With r2SCAN+rVV10, we obtain for the reaction SiH3* → SiH* + H2(g) (elimination from an adsorbed fragment; the group's H leaves with one of its own H atoms) at the two atoms of one dimer (Si-SiH3 and Si-H) on otherwise H-passivated Si(001)-2×1 surface (periodic surface cell, 2.36 nm²) (remark: not checked against measurements) an energy change of reaction, final state = separated products of 2.08 eV, an energy of reaction to the adsorbed products (desorption not included) of 2.03 eV and an energy of desorption of the gaseous product of 0.05 eV.

With rev-vdW-DF2, we obtain for the dissociation of adsorbed CH3NH2 into adsorbed CH2NH2 and H on W(110) (remark: not checked against measurements) an energy of reaction with all species adsorbed separately of -0.61 eV.

With optB88-vdW//rev-vdW-DF2, we obtain for the reaction AlH(CH2CHCH2)* → AlH* + CH2CHCH2* on Al/Ir-terminated IrAl(110) (remark: this method puts whole depositions too far uphill) an energy of reaction with all species adsorbed separately of -0.26 eV.

Calculations on the reaction O-H* + MoCl5 → O-MoCl4* + HCl at a full inhibitor layer of (dimethylamino)trimethylsilane (bound by SiMe3(NMe2) + H* → SiC3H9* + C2H7N; 2.8 per nm²) on amorphous SiO2 with 4.1 OH/nm² (simulation cell cross-section 1.45 nm²) with HSE06-D3(BJ)//r2SCAN+rVV10 (remark: not checked against measurements; one patch of a glass that a learned potential made; the separated products may be too high; the slab has a lower form) yield a ΔE_r for non-interacting reactants going to non-interacting products of 0.48 eV.

Calculations on SiH2F2* → SiH2F* + F* on the Si-terminated NbSi2(10-12) surface with r2SCAN+rVV10//rev-vdW-DF2 (remark: not checked against measurements) yield an energy of reaction with all species adsorbed separately of 0.04 eV.

With optB88-vdW//rev-vdW-DF2, we obtain for the dissociation of adsorbed CH2CNH into adsorbed CHCNH and H on Rh(111) (remark: not checked against measurements) an energy of reaction with all species adsorbed separately of 0.22 eV.

With r2SCAN+rVV10//rev-vdW-DF2, we obtain for the reaction C6H6* → cyclo[CCHCHCHCHCH]* + H* on Si-terminated Mo3Si(110) (remark: not checked against measurements) an energy of reaction with all species adsorbed separately of 0.20 eV.

Calculations on the reaction Mo(cht)(CO)3 → Mo(cht)(CO)3* (between the inhibitors; Mo(cht)(CO)3 = tricarbonyl(cycloheptatriene)molybdenum) at a full inhibitor layer of bis(dimethylamino)dimethylsilane (bound by SiMe2(NMe2)2 → SiC6H17N2* + ½ H2; 2.0 per nm²) on Mo(110) (clean surface) (simulation cell cross-section 1.54 nm²) with rev-vdW-DF2//r2SCAN+rVV10 (remark: not checked against measurements; the inhibitors move aside, over an unknown barrier) yield a ΔE, separated reactants → adsorbed products of -2.34 eV.